Relaxed structures from a DFT study of Ge on Al's site at the 1/2⟨110⟩ 60° dislocation in Al (Fm-3m)

They can include metastable forms and reference structures, such as a clean host or a free molecule. Learned potentials proposed many of the starting structures, and made any amorphous part.

The defect in the dipole's cell (Al629Ge), relaxed in PBEsol with the first 423 atoms held:
630
Lattice="43.3893 0 -0.7098 1.2841 27.7781 0.7352 0 0 8.5178" pbc="T T T"
Al 25.912 0.876 -0.267
Al 20.826 1.059 -0.305
Al 42.283 10.453 -0.291
Al 39.009 12.646 -0.262
Al 30.989 0.85 -0.162
Al 27.617 3.15 -0.191
Al 22.583 3.271 -0.233
Al 24.313 5.518 -0.17
Al 40.767 8.048 -0.192
Al 37.442 10.248 -0.186
Al 36.067 0.99 -0.058
Al 32.639 3.179 -0.118
Al 37.671 3.33 -0.068
Al 29.294 5.449 -0.14
Al 34.268 5.519 -0.109
Al 39.254 5.678 -0.104
Al 35.867 7.873 -0.133
Al 41.154 1.187 -0.003
Al 42.734 3.523 -0.03
Al 2.209 8.272 0.344
Al 3.698 10.674 0.251
Al 0.896 5.864 0.652
Al 35.736 26.431 0.666
Al 2.873 1.386 0.794
Al 4.491 3.717 0.83
Al 39.265 24.295 0.781
Al 44.328 24.488 0.819
Al 40.845 26.63 0.753
Al 41.233 19.77 0.943
Al 42.745 22.14 0.854
Al 8.019 1.49 0.991
Al 42.991 15.171 1.014
Al 39.718 17.365 1.043
Al 23.372 0.953 1.127
Al 18.273 1.177 1.109
Al 13.153 1.408 1.09
Al 9.747 3.768 1.118
Al 6.125 5.994 1.135
Al 41.42 12.756 1.096
Al 28.449 0.841 1.194
Al 25.104 3.194 1.203
Al 20.053 3.373 1.179
Al 14.944 3.61 1.175
Al 21.814 5.596 1.242
Al 43.195 8.152 1.166
Al 39.868 10.345 1.187
Al 33.527 0.907 1.316
Al 30.129 3.143 1.265
Al 35.153 3.246 1.332
Al 26.805 5.466 1.262
Al 31.78 5.468 1.298
Al 36.758 5.592 1.316
Al 16.768 5.804 1.251
Al 41.759 5.77 1.322
Al 11.492 6.012 1.274
Al 18.676 8.045 1.302
Al 38.322 7.954 1.264
Al 13.914 8.303 1.338
Al 38.609 1.086 1.392
Al 40.196 3.424 1.367
Al 9.278 8.399 1.398
Al 15.6 10.571 1.396
Al 10.841 10.766 1.463
Al 12.485 13.056 1.479
Al 14.131 15.335 1.505
Al 9.285 15.421 1.545
Al 15.8 17.611 1.541
Al 2.543 26.828 1.519
Al 4.59 8.361 1.597
Al 6.091 10.733 1.584
Al 7.673 13.087 1.55
Al 4.438 15.35 1.617
Al 1.169 17.57 1.647
Al 6.042 17.709 1.586
Al 10.927 17.733 1.557
Al 2.744 19.945 1.594
Al 12.593 20.028 1.586
Al 7.667 20.05 1.58
Al 4.342 22.299 1.57
Al 14.298 22.302 1.631
Al 9.317 22.37 1.6
Al 5.97 24.639 1.578
Al 7.621 26.969 1.622
Al 2.851 12.971 1.67
Al 16.026 24.549 1.694
Al 10.992 24.67 1.651
Al 12.698 26.944 1.728
Al 1.298 10.569 1.763
Al 17.784 26.762 1.766
Al 1.9 3.621 2.147
Al 38.295 26.529 2.14
Al 0.314 1.288 2.159
Al 3.465 5.945 2.217
Al 36.709 24.197 2.152
Al 41.802 24.394 2.223
Al 43.389 26.731 2.198
Al 5.437 1.463 2.298
Al 43.678 19.864 2.326
Al 40.24 22.048 2.268
Al 7.12 3.751 2.441
Al 43.83 12.869 2.449
Al 42.132 17.473 2.403
Al 20.826 1.059 2.534
Al 15.714 1.298 2.523
Al 10.59 1.477 2.476
Al 42.283 10.453 2.548
Al 40.58 15.061 2.495
Al 25.912 0.876 2.572
Al 27.617 3.15 2.649
Al 22.583 3.271 2.606
Al 17.508 3.488 2.596
Al 12.357 3.721 2.583
Al 40.767 8.048 2.648
Al 39.009 12.646 2.577
Al 30.989 0.85 2.677
Al 32.639 3.179 2.722
Al 29.294 5.449 2.7
Al 24.312 5.518 2.669
Al 34.268 5.519 2.73
Al 19.304 5.694 2.663
Al 39.254 5.678 2.736
Al 14.176 5.92 2.684
Al 8.78 6.023 2.666
Al 35.867 7.873 2.706
Al 16.274 8.166 2.736
Al 37.442 10.248 2.653
Al 36.067 0.99 2.781
Al 41.154 1.187 2.837
Al 37.671 3.33 2.771
Al 42.734 3.523 2.809
Al 11.592 8.408 2.785
Al 17.988 10.436 2.791
Al 13.221 10.698 2.846
Al 6.946 8.365 2.88
Al 8.466 10.761 2.934
Al 14.886 12.964 2.875
Al 10.078 13.096 2.929
Al 16.541 15.235 2.907
Al 11.711 15.399 2.942
Al 5.264 13.044 3.023
Al 6.861 15.402 2.995
Al 3.602 17.651 3.031
Al 8.484 17.739 2.988
Al 13.367 17.689 2.969
Al 5.204 20.01 3.003
Al 15.051 19.967 3.008
Al 10.131 20.057 3.002
Al 1.852 22.226 2.984
Al 6.83 22.35 3.002
Al 11.806 22.353 3.037
Al 3.457 24.572 2.968
Al 8.481 24.676 3.034
Al 5.082 26.911 2.983
Al 3.698 10.674 3.091
Al 2.017 15.271 3.087
Al 16.796 22.224 3.058
Al 18.557 24.448 3.121
Al 13.506 24.626 3.097
Al 10.161 26.978 3.105
Al 2.209 8.272 3.184
Al 20.337 26.644 3.191
Al 15.237 26.868 3.173
Al 0.896 5.864 3.491
Al 35.736 26.431 3.505
Al 2.873 1.386 3.633
Al 39.265 24.295 3.62
Al 40.845 26.63 3.592
Al 4.491 3.717 3.669
Al 42.745 22.14 3.694
Al 44.328 24.488 3.658
Al 8.019 1.49 3.83
Al 41.233 19.77 3.782
Al 18.273 1.177 3.948
Al 13.153 1.408 3.929
Al 41.42 12.756 3.935
Al 42.991 15.171 3.853
Al 39.718 17.365 3.882
Al 28.449 0.841 4.033
Al 23.372 0.953 3.966
Al 25.104 3.194 4.042
Al 20.053 3.373 4.018
Al 14.944 3.61 4.014
Al 9.747 3.768 3.958
Al 6.125 5.994 3.974
Al 43.195 8.152 4.005
Al 39.868 10.345 4.027
Al 30.129 3.143 4.105
Al 26.805 5.466 4.102
Al 31.78 5.468 4.137
Al 21.814 5.596 4.082
Al 16.768 5.804 4.09
Al 11.492 6.012 4.114
Al 18.676 8.045 4.142
Al 38.322 7.954 4.104
Al 33.527 0.907 4.155
Al 38.609 1.086 4.231
Al 35.153 3.246 4.171
Al 40.196 3.424 4.206
Al 36.758 5.592 4.155
Al 41.759 5.77 4.161
Al 13.914 8.303 4.177
Al 9.278 8.399 4.238
Al 15.6 10.571 4.235
Al 10.841 10.766 4.302
Al 12.485 13.056 4.318
Al 14.131 15.335 4.344
Al 4.59 8.361 4.436
Al 6.091 10.733 4.423
Al 7.673 13.087 4.389
Al 9.285 15.421 4.384
Al 15.8 17.611 4.38
Al 6.042 17.709 4.425
Al 10.927 17.733 4.397
Al 2.744 19.945 4.433
Al 12.593 20.028 4.425
Al 7.667 20.05 4.419
Al 4.342 22.299 4.409
Al 9.317 22.37 4.44
Al 5.97 24.639 4.417
Al 2.543 26.828 4.358
Al 2.851 12.971 4.509
Al 4.438 15.35 4.456
Al 1.169 17.57 4.487
Al 14.298 22.302 4.47
Al 16.026 24.549 4.533
Al 10.992 24.67 4.49
Al 7.621 26.969 4.461
Al 1.298 10.569 4.602
Al 17.784 26.762 4.605
Al 12.698 26.944 4.567
Al 0.314 1.288 4.998
Al 1.9 3.621 4.986
Al 36.709 24.197 4.991
Al 38.295 26.529 4.98
Al 43.389 26.731 5.037
Al 5.437 1.463 5.137
Al 3.465 5.945 5.056
Al 40.24 22.048 5.107
Al 41.802 24.394 5.062
Al 42.132 17.473 5.243
Al 43.678 19.864 5.165
Al 10.59 1.477 5.316
Al 7.12 3.751 5.281
Al 43.83 12.869 5.289
Al 40.58 15.061 5.334
Al 25.912 0.876 5.411
Al 20.826 1.059 5.374
Al 15.714 1.298 5.362
Al 22.583 3.271 5.445
Al 17.508 3.488 5.436
Al 12.357 3.721 5.422
Al 42.283 10.453 5.387
Al 39.009 12.646 5.417
Al 30.989 0.85 5.516
Al 27.617 3.15 5.488
Al 29.294 5.449 5.539
Al 24.312 5.518 5.508
Al 19.304 5.694 5.502
Al 14.176 5.92 5.523
Al 8.78 6.023 5.506
Al 35.867 7.873 5.545
Al 40.767 8.048 5.487
Al 37.442 10.248 5.493
Al 36.067 0.99 5.62
Al 32.639 3.179 5.561
Al 37.671 3.33 5.61
Al 42.734 3.523 5.648
Al 34.268 5.519 5.57
Al 39.254 5.678 5.575
Al 16.274 8.166 5.576
Al 11.592 8.408 5.624
Al 17.988 10.436 5.63
Al 41.154 1.187 5.676
Al 6.946 8.365 5.72
Al 13.221 10.698 5.685
Al 14.886 12.964 5.714
Al 16.541 15.235 5.746
Al 8.466 10.761 5.773
Al 10.078 13.096 5.768
Al 6.861 15.402 5.835
Al 11.711 15.399 5.781
Al 8.484 17.739 5.827
Al 13.367 17.689 5.809
Al 5.204 20.01 5.842
Al 15.051 19.967 5.847
Al 10.131 20.057 5.841
Al 1.852 22.226 5.823
Al 6.83 22.35 5.841
Al 3.457 24.572 5.807
Al 5.082 26.911 5.823
Al 3.698 10.674 5.93
Al 5.264 13.044 5.863
Al 2.017 15.271 5.926
Al 3.602 17.651 5.871
Al 16.796 22.224 5.897
Al 11.806 22.353 5.877
Al 13.506 24.626 5.936
Al 8.481 24.676 5.873
Al 10.161 26.978 5.945
Al 2.209 8.272 6.023
Al 18.557 24.448 5.96
Al 20.337 26.644 6.031
Al 15.237 26.868 6.012
Al 0.896 5.864 6.33
Al 35.736 26.431 6.344
Al 40.845 26.63 6.432
Al 2.873 1.386 6.472
Al 4.491 3.717 6.508
Al 42.745 22.14 6.533
Al 39.265 24.295 6.459
Al 44.328 24.488 6.497
Al 41.233 19.77 6.622
Al 8.019 1.49 6.669
Al 42.991 15.171 6.692
Al 39.718 17.365 6.722
Al 23.372 0.953 6.806
Al 18.273 1.177 6.787
Al 13.153 1.408 6.769
Al 9.747 3.768 6.797
Al 6.125 5.994 6.814
Al 43.195 8.152 6.845
Al 41.42 12.756 6.775
Al 28.449 0.841 6.873
Al 30.129 3.143 6.944
Al 25.104 3.194 6.882
Al 20.053 3.373 6.858
Al 14.944 3.61 6.853
Al 26.805 5.466 6.941
Al 21.814 5.596 6.921
Al 16.768 5.804 6.929
Al 38.322 7.954 6.943
Al 39.868 10.345 6.866
Al 33.527 0.907 6.995
Al 35.153 3.246 7.01
Al 40.196 3.424 7.046
Al 31.78 5.468 6.976
Al 36.758 5.592 6.995
Al 41.759 5.77 7
Al 11.493 6.012 6.953
Al 18.676 8.045 6.981
Al 13.914 8.303 7.016
Al 38.609 1.086 7.071
Al 9.278 8.399 7.077
Al 15.6 10.571 7.074
Al 10.841 10.766 7.142
Al 7.673 13.087 7.228
Al 12.485 13.056 7.157
Al 14.131 15.335 7.183
Al 9.285 15.421 7.223
Al 15.8 17.611 7.219
Al 10.927 17.733 7.236
Al 4.342 22.299 7.248
Al 2.543 26.828 7.197
Al 4.59 8.361 7.275
Al 6.091 10.733 7.262
Al 2.851 12.971 7.348
Al 4.438 15.35 7.295
Al 1.169 17.57 7.326
Al 6.042 17.709 7.265
Al 2.744 19.945 7.273
Al 12.593 20.028 7.264
Al 7.667 20.05 7.258
Al 14.298 22.302 7.31
Al 9.317 22.37 7.279
Al 5.97 24.639 7.256
Al 10.992 24.67 7.33
Al 7.621 26.969 7.301
Al 1.298 10.569 7.442
Al 16.026 24.549 7.372
Al 17.784 26.762 7.445
Al 12.698 26.944 7.406
Al 0.314 1.288 7.838
Al 1.9 3.621 7.826
Al 36.709 24.197 7.831
Al 38.295 26.529 7.819
Al 3.465 5.945 7.895
Al 40.24 22.048 7.947
Al 41.802 24.394 7.901
Al 43.389 26.731 7.876
Al 5.437 1.463 7.977
Al 43.678 19.864 8.005
Al 7.12 3.751 8.12
Al 43.83 12.869 8.128
Al 42.132 17.473 8.082
Al 15.714 1.298 8.202
Al 10.59 1.477 8.155
Al 40.58 15.061 8.174
Al 17.508 3.488 8.275
Al 12.357 3.721 8.262
Al 19.304 5.694 8.341
Al 8.78 6.023 8.345
Al 14.176 5.92 8.362
Al 16.274 8.166 8.415
Al 11.592 8.408 8.464
Al 17.988 10.436 8.47
Al 13.221 10.698 8.524
Al 6.946 8.365 8.559
Al 8.466 10.761 8.613
Al 14.886 12.964 8.553
Al 10.078 13.096 8.607
Al 16.541 15.235 8.586
Al 11.711 15.399 8.621
Al 13.367 17.689 8.648
Al 3.457 24.572 8.647
Al 5.264 13.044 8.702
Al 6.861 15.402 8.674
Al 3.602 17.651 8.71
Al 8.484 17.739 8.667
Al 5.204 20.01 8.681
Al 15.051 19.967 8.687
Al 10.131 20.057 8.68
Al 1.852 22.226 8.663
Al 16.796 22.224 8.737
Al 6.83 22.35 8.681
Al 11.806 22.353 8.716
Al 8.481 24.676 8.713
Al 5.082 26.911 8.662
Al 2.017 15.271 8.766
Al 18.557 24.448 8.8
Al 13.506 24.626 8.776
Al 10.161 26.978 8.784
Al 20.337 26.644 8.87
Al 15.237 26.868 8.852
Al 34.172 12.47 -0.155
Al 26.018 7.791 -0.125
Al 30.944 7.769 -0.119
Al 21.109 7.939 -0.125
Al 27.684 10.083 -0.096
Al 32.569 10.11 -0.125
Al 22.81 10.207 -0.08
Al 29.324 12.394 -0.084
Al 30.929 14.74 -0.087
Al 24.478 12.481 -0.044
Al 26.118 14.746 -0.016
Al 29.333 19.453 0.068
Al 27.128 21.81 0.188
Al 32.489 21.826 0.325
Al 28.865 24.056 0.343
Al 23.668 24.209 0.288
Al 25.457 26.413 0.371
Al 30.592 26.329 0.47
Al 34.119 24.101 0.629
Al 37.714 21.954 0.808
Al 38.171 14.949 1.142
Al 36.402 19.546 1.119
Al 36.594 12.547 1.214
Al 34.913 17.144 1.21
Al 28.48 7.762 1.299
Al 33.407 7.808 1.298
Al 23.559 7.853 1.292
Al 25.242 10.129 1.331
Al 30.128 10.078 1.311
Al 35.009 10.168 1.268
Al 31.748 12.419 1.305
Al 33.344 14.777 1.277
Al 20.391 10.313 1.353
Al 26.899 12.415 1.358
Al 22.07 12.584 1.394
Al 17.279 12.839 1.433
Al 28.535 14.706 1.379
Al 23.726 14.855 1.425
Al 30.142 17.063 1.375
Al 31.665 19.455 1.423
Al 18.94 15.112 1.469
Al 25.384 17.125 1.467
Al 20.623 17.385 1.51
Al 27.019 19.429 1.532
Al 22.342 19.653 1.564
Al 17.502 19.881 1.587
Al 29.836 21.803 1.639
Al 24.44 21.896 1.617
Al 19.307 22.127 1.638
Al 26.253 24.101 1.718
Al 21.103 24.332 1.704
Al 28.02 26.343 1.824
Al 22.896 26.523 1.778
Al 31.494 24.07 1.859
Al 33.173 26.356 2.001
Al 35.145 21.874 2.081
Al 38.805 19.665 2.426
Al 37.312 17.248 2.539
Al 35.76 14.847 2.631
Al 26.018 7.791 2.714
Al 30.944 7.769 2.72
Al 21.109 7.94 2.713
Al 27.684 10.085 2.743
Al 32.57 10.11 2.714
Al 34.173 12.469 2.684
Al 32.52 17.088 2.717
Al 34.02 19.459 2.707
Al 22.811 10.21 2.76
Al 29.326 12.394 2.756
Al 24.481 12.487 2.796
Al 19.671 12.707 2.832
Al 30.938 14.734 2.75
Al 26.129 14.769 2.819
Al 21.333 14.979 2.868
Al 27.767 17.057 2.857
Al 23.01 17.247 2.906
Al 18.22 17.507 2.948
Al 29.332 19.418 2.903
Al 24.695 19.517 2.97
Al 19.936 19.776 2.998
Al 27.121 21.815 3.03
Al 21.843 22.016 3.05
Al 23.667 24.21 3.126
Al 32.484 21.824 3.164
Al 28.866 24.054 3.184
Al 25.457 26.413 3.211
Al 30.593 26.33 3.309
Al 34.118 24.101 3.469
Al 37.714 21.954 3.647
Al 38.17 14.949 3.982
Al 36.402 19.546 3.958
Al 28.48 7.762 4.138
Al 33.406 7.809 4.137
Al 23.559 7.853 4.132
Al 35.008 10.168 4.108
Al 31.751 12.417 4.144
Al 36.594 12.547 4.053
Al 33.348 14.775 4.117
Al 34.914 17.145 4.05
Al 25.243 10.131 4.17
Al 30.128 10.076 4.152
Al 20.391 10.314 4.192
Al 26.9 12.422 4.197
Al 22.07 12.585 4.232
Al 28.535 14.721 4.208
Al 30.148 17.057 4.203
Al 17.279 12.839 4.272
Al 23.728 14.856 4.266
Al 18.94 15.112 4.308
Al 25.386 17.125 4.298
Al 20.622 17.384 4.349
Al 31.661 19.455 4.264
Al 27.02 19.418 4.361
Al 22.336 19.654 4.405
Al 17.502 19.88 4.426
Al 29.826 21.795 4.476
Al 24.432 21.902 4.458
Al 19.307 22.127 4.478
Al 21.103 24.333 4.544
Al 26.253 24.101 4.559
Al 22.896 26.522 4.617
Al 31.49 24.067 4.698
Al 28.02 26.344 4.664
Al 33.172 26.355 4.841
Al 35.145 21.873 4.92
Al 38.806 19.665 5.265
Al 37.313 17.248 5.378
Al 34.174 12.469 5.524
Al 35.759 14.848 5.471
Al 34.02 19.458 5.546
Al 26.017 7.792 5.553
Al 30.944 7.769 5.56
Al 21.109 7.94 5.553
Al 27.683 10.086 5.581
Al 32.57 10.11 5.554
Al 22.811 10.209 5.599
Al 29.326 12.394 5.594
Al 24.481 12.487 5.635
Al 30.939 14.733 5.587
Al 32.52 17.088 5.558
Al 19.672 12.707 5.671
Al 26.13 14.768 5.663
Al 21.332 14.98 5.707
Al 27.771 17.052 5.659
Al 23.009 17.248 5.746
Al 18.22 17.507 5.787
Al 29.331 19.418 5.75
Al 24.699 19.516 5.804
Al 19.935 19.776 5.839
Al 27.118 21.811 5.868
Al 21.844 22.016 5.89
Al 32.487 21.825 6.002
Al 28.861 24.055 6.021
Al 23.667 24.209 5.967
Al 30.591 26.329 6.148
Al 25.457 26.413 6.05
Al 34.12 24.1 6.308
Al 37.715 21.954 6.487
Al 38.171 14.949 6.821
Al 36.402 19.546 6.797
Al 35.009 10.168 6.948
Al 36.594 12.547 6.893
Al 34.913 17.144 6.89
Al 28.48 7.762 6.977
Al 33.406 7.809 6.976
Al 23.559 7.853 6.971
Al 25.242 10.13 7.009
Al 30.128 10.079 6.991
Al 20.391 10.314 7.032
Al 26.899 12.415 7.036
Al 31.748 12.42 6.985
Al 28.536 14.707 7.039
Al 33.344 14.777 6.958
Al 30.147 17.059 7.036
Al 22.07 12.584 7.071
Al 17.279 12.839 7.112
Al 23.725 14.855 7.105
Al 18.94 15.113 7.147
Al 25.384 17.119 7.127
Al 31.661 19.458 7.104
Al 20.623 17.385 7.189
Al 27.023 19.414 7.194
Al 22.342 19.652 7.245
Al 17.502 19.881 7.265
Al 29.841 21.809 7.309
Al 24.439 21.897 7.298
Al 19.307 22.127 7.318
Al 26.253 24.101 7.398
Al 21.103 24.332 7.383
Al 31.495 24.071 7.538
Al 28.02 26.345 7.503
Al 22.896 26.523 7.456
Al 33.174 26.357 7.68
Al 35.147 21.873 7.76
Al 38.806 19.665 8.104
Al 37.313 17.249 8.217
Al 35.759 14.848 8.31
Al 32.514 17.09 8.398
Al 34.02 19.457 8.385
Al 19.672 12.707 8.51
Al 21.332 14.979 8.546
Ge 27.768 17.032 8.519
Al 23.013 17.245 8.584
Al 18.22 17.507 8.626
Al 24.707 19.509 8.642
Al 19.936 19.776 8.677
Al 21.845 22.015 8.729
